Computed values

- zinc-blende SiGe(110) slab, slab thickness 5.9 Å, H-passivated: vdW-DF-cx γ (relative to bulk and molecular H₂) 0.297 J/m²
- ST12 Ge(001) slab, slab thickness 8.8 Å, H-passivated: r²SCAN (remark: doubtful: it includes the strain energy of another functional's geometry) γ (relative to bulk and molecular H₂) 0.442 J/m²